DFT results

Li8SO3 in Pm-3m by PET-MAD-S 1.6 (machine-learned potential) (remark: doubtful: the cell and its end members may not have kept one structure) → mixing energy relative to Li2O and Li2S in the Fm-3m structure 125.2 meV per atom